DFT results

YMn₂Ge₂C (space group P4/mmm), collinear AFM, moments changing sign from one (110) plane to the next by r²SCAN (remark: doubtful: it includes the strain energy of another functional's geometry) → energy relative to the ferromagnetic start -67.74 meV per Mn atom
Mn₂NCl (space group P3m1), nonmagnetic calculation by revTPSS (remark: doubtful: it includes the strain energy of another functional's geometry) → energy relative to the ferromagnetic start 510.0 meV per Mn atom
α-MnO₂, nonmagnetic calculation by PBE+U (remark: doubtful: it includes the strain energy of another functional's geometry) → energy relative to the ferromagnetic start 2989 meV per Mn atom
L12 MnZn₃ (space group Pm3̄m), collinear AFM, moments changing sign from one (110) plane to the next by GGA-PBEsol (remark: doubtful: it includes the strain energy of another functional's geometry) → energy relative to the ferromagnetic start -4.46 meV per Mn atom
MnSeO4 (space group Cmcm), spins alternating (001) planes by MS2 (remark: doubtful: it includes the strain energy of another functional's geometry) → energy relative to the ferromagnetic start -19.83 meV per Mn atom
rhombohedral perovskite LaMnO₃, collinear AFM, moments changing sign from one (0001) plane to the next by GGA-PBE (remark: doubtful: it includes the strain energy of another functional's geometry) → energy relative to the ferromagnetic start 187.3 meV per Mn atom
MnSO₄ (space group Cmcm), nonmagnetic calculation by r²SCAN+rVV10 (remark: doubtful: it includes the strain energy of another functional's geometry) → energy relative to the ferromagnetic start 3211 meV per Mn atom
Mn2Sb (space group P4/nmm), spins alternating (110) planes by r²SCAN (remark: doubtful: it includes the strain energy of another functional's geometry) → energy relative to the ferromagnetic start -87.69 meV per Mn atom